Calculated properties

KCrO2 (R3m) by DFT-PBE -> density ρ 4.16 g/cm³, energy above the lowest-energy combination of other phases 49 meV/atom, atomization energy per atom 4.55 eV/atom
Sr2LuNbO6 (Fm-3m) by DFT-HSE06 -> theoretical smallest direct gap 4.55 eV